{"formula": "Te2P2O9", "sg": "Cc", "case": "+1.5% uniaxial strain along [100]", "xc": "GGA-PBEsol", "remark": "doubtful", "conduction-band effective mass [m0]": 2.46}
{"formula": "GaAl5Sb6", "sg": "Cm", "xc": "r²SCAN", "conduction-band effective mass [m0]": 0.14}
{"formula": "YScInN3", "sg": "C2/m", "case": "at 4 GPa", "xc": "r²SCAN", "conduction-band effective mass [m0]": 0.43}
{"formula": "brookite TiO2", "case": "-3% uniaxial strain along [001], other dimensions held", "xc": "GFN1-xTB (tight binding)", "remark": "doubtful", "conduction-band effective mass [m0]": 2.71, "observed": "unstrained TiO2 (anatase, I41/amd): electron mass = 1 m_e (smallest effective mass, slightly oxygen-deficient)"}
{"formula": "ordered GeS1.5Se0.5", "case": "two-dimensional (2D) nanosheet, on the lattice of Sn2S3Se", "xc": "GGA-PBE", "remark": "doubtful", "conduction-band effective mass [m0]": 0.38}
{"formula": "KLiNb2O6", "sg": "R3", "case": "on the lattice of LiAgNb2O6", "xc": "GGA-PBE", "remark": "doubtful", "conduction-band effective mass [m0]": 2.47}
{"formula": "Hf2Zr2SnS10", "sg": "P-3m1", "case": "+0.75% biaxial strain in the (0001) plane", "xc": "GGA-PBEsol", "conduction-band effective mass [m0]": 0.54}
{"formula": "Ga2S2Te", "sg": "I4_1md", "xc": "TPSS", "conduction-band effective mass [m0]": 0.44}